Simulation summary

the splitting of surface-bound NH3 into surface-bound NH2 and H on the ruthenium (10-15) surface already carrying 1.8 cyclopentadienyl ligands per square nanometer (periodic surface cell of 1.69 square nanometres) was studied in optB88-vdW//rev-vdW-DF2 (remark: the same calculation in rev-vdW-DF2 missed its lab check on clean surfaces' barriers), where its activation energy from the adsorbed reactant equals 0.93 eV and its reverse barrier referenced to the products adsorbed separately equals 1.57 eV.

dissociation of adsorbed Ir(acac)(CO)2 into adsorbed Ir(acac)(CO) and CO on Ir(111) holding 15.5 Zn adatoms per nm² (1.61 nm² cell, acac: acetylacetonate) was studied in RPBE//rev-vdW-DF2 (remark: the reactant is unbound in this method, so this means little), where its activation energy from the adsorbed reactant equals 1.50 eV.